[r2SCAN with spin-orbit coupling] Na3As (P63/mmc): r²SCAN spin-splitting energy ΔE at the VBM = 0.000 meV, Rashba spin-orbit coupling strength at the top of the valence band in r2SCAN = 0.00 eV Å, r²SCAN spin-splitting energy ΔE at the CBM = 0.000 meV, Rashba parameter at the conduction band minimum (r2SCAN) = 0.00 eV Å, valley splitting at the valence band maximum (r2SCAN) = 0.000 meV
[r2SCAN with spin-orbit coupling] Pb2PtI6 (P21/c): r²SCAN spin-splitting energy ΔE at the VBM = 0.000 meV, Rashba spin-orbit coupling strength at the top of the valence band in r2SCAN = 0.00 eV Å, r²SCAN spin-splitting energy ΔE at the CBM = 0.000 meV, Rashba parameter at the conduction band minimum (r2SCAN) = 0.00 eV Å, valley splitting at the valence band maximum (r2SCAN) = 0.000 meV
[r2SCAN with spin-orbit coupling] orthorhombic YBiS3 (Pnma): r²SCAN spin-splitting energy ΔE at the VBM = 0.000 meV, Rashba spin-orbit coupling strength at the top of the valence band in r2SCAN = 0.00 eV Å, r²SCAN spin-splitting energy ΔE at the CBM = 0.000 meV, Rashba parameter at the conduction band minimum (r2SCAN) = 0.00 eV Å, valley splitting at the valence band maximum (r2SCAN) = 0.000 meV
[r2SCAN with spin-orbit coupling] K2TlBiCl6 (Pc): r²SCAN spin-splitting energy ΔE at the VBM = 9 meV, Rashba spin-orbit coupling strength at the top of the valence band in r2SCAN = 0.07 eV Å, r²SCAN VB-edge uniaxial spin fraction = 99 %, r2SCAN overall share of valence-band-edge spins along a single axis = 99 %, r²SCAN spin-splitting energy ΔE at the CBM = 22 meV
[r2SCAN with spin-orbit coupling] trigonal bismuth tellurium iodide (P3m1): r²SCAN spin-splitting energy ΔE at the VBM = 199 meV, Rashba spin-orbit coupling strength at the top of the valence band in r2SCAN = 2.02 eV Å, r²SCAN VB-edge uniaxial spin fraction = 50 %, r2SCAN overall share of valence-band-edge spins along a single axis = 50 %, r²SCAN spin-splitting energy ΔE at the CBM = 255 meV
[r2SCAN with spin-orbit coupling] tetragonal CsCaBi (P4/nmm): r²SCAN spin-splitting energy ΔE at the VBM = 0.000 meV, Rashba spin-orbit coupling strength at the top of the valence band in r2SCAN = 0.00 eV Å, r²SCAN spin-splitting energy ΔE at the CBM = 0.000 meV, Rashba parameter at the conduction band minimum (r2SCAN) = 0.00 eV Å, valley splitting at the valence band maximum (r2SCAN) = 0.000 meV
[r2SCAN with spin-orbit coupling] tetragonal CsRa2Br5 (I4/mcm): r²SCAN spin-splitting energy ΔE at the VBM = 0.000 meV, Rashba spin-orbit coupling strength at the top of the valence band in r2SCAN = 0.00 eV Å, r²SCAN spin-splitting energy ΔE at the CBM = 0.000 meV, Rashba parameter at the conduction band minimum (r2SCAN) = 0.00 eV Å, valley splitting at the valence band maximum (r2SCAN) = 0.000 meV
[r2SCAN with spin-orbit coupling] rhombohedral SrPbTe2 (R-3m): r²SCAN spin-splitting energy ΔE at the VBM = 0.000 meV, Rashba spin-orbit coupling strength at the top of the valence band in r2SCAN = 0.00 eV Å, r²SCAN spin-splitting energy ΔE at the CBM = 0.000 meV, Rashba parameter at the conduction band minimum (r2SCAN) = 0.00 eV Å, valley splitting at the valence band maximum (r2SCAN) = 0.000 meV
[r2SCAN with spin-orbit coupling] orthorhombic Cs3Au2Br (Cmcm): r²SCAN spin-splitting energy ΔE at the VBM = 0.000 meV, Rashba spin-orbit coupling strength at the top of the valence band in r2SCAN = 0.00 eV Å, r²SCAN spin-splitting energy ΔE at the CBM = 0.000 meV, Rashba parameter at the conduction band minimum (r2SCAN) = 0.00 eV Å, valley splitting at the valence band maximum (r2SCAN) = 0.000 meV
[r2SCAN with spin-orbit coupling] tetragonal KInI2 (P4/mmm): r²SCAN spin-splitting energy ΔE at the VBM = 0.000 meV, Rashba spin-orbit coupling strength at the top of the valence band in r2SCAN = 0.00 eV Å, r²SCAN spin-splitting energy ΔE at the CBM = 0.000 meV, Rashba parameter at the conduction band minimum (r2SCAN) = 0.00 eV Å, valley splitting at the valence band maximum (r2SCAN) = 0.000 meV
[r2SCAN with spin-orbit coupling] orthorhombic KCaBi (Pnma): r²SCAN spin-splitting energy ΔE at the VBM = 0.000 meV, Rashba spin-orbit coupling strength at the top of the valence band in r2SCAN = 0.00 eV Å, r²SCAN spin-splitting energy ΔE at the CBM = 0.000 meV, Rashba parameter at the conduction band minimum (r2SCAN) = 0.00 eV Å, valley splitting at the valence band maximum (r2SCAN) = 0.000 meV
[r2SCAN with spin-orbit coupling] tetragonal Li4Cu2Se3 (I4/mmm): r²SCAN spin-splitting energy ΔE at the VBM = 0.000 meV, Rashba spin-orbit coupling strength at the top of the valence band in r2SCAN = 0.00 eV Å, r²SCAN spin-splitting energy ΔE at the CBM = 0.000 meV, Rashba parameter at the conduction band minimum (r2SCAN) = 0.00 eV Å, valley splitting at the valence band maximum (r2SCAN) = 0.000 meV
[r2SCAN with spin-orbit coupling] irarsite (IrAsS) (P2_13): r²SCAN spin-splitting energy ΔE at the VBM = 135 meV, r²SCAN spin-splitting energy ΔE at the CBM = 0.000 meV, Rashba parameter at the conduction band minimum (r2SCAN) = 0.02 eV Å, valley splitting at the valence band maximum (r2SCAN) = 0.000 meV
[r2SCAN with spin-orbit coupling] tetragonal KIn3S4 (I422): r²SCAN spin-splitting energy ΔE at the VBM = 3 meV, Rashba spin-orbit coupling strength at the top of the valence band in r2SCAN = 0.04 eV Å, r²SCAN spin-splitting energy ΔE at the CBM = 45 meV, valley splitting at the valence band maximum (r2SCAN) = 0.000 meV
[r2SCAN with spin-orbit coupling] monoclinic CaLu2HfO6 (P2_1): r²SCAN spin-splitting energy ΔE at the VBM = 5 meV, Rashba spin-orbit coupling strength at the top of the valence band in r2SCAN = 0.11 eV Å, r²SCAN VB-edge uniaxial spin fraction = 74 %, r2SCAN overall share of valence-band-edge spins along a single axis = 65 %, r²SCAN spin-splitting energy ΔE at the CBM = 19 meV
[r2SCAN with spin-orbit coupling] trigonal La2NiH6 (P3m1): r²SCAN spin-splitting energy ΔE at the VBM = 3 meV, r²SCAN spin-splitting energy ΔE at the CBM = 32 meV, valley splitting at the valence band maximum (r2SCAN) = 3 meV